Q: What does HSE give for tetragonal manganese diantimonide (I4/mcm)?
A: The computed bandgap is 0.00 eV.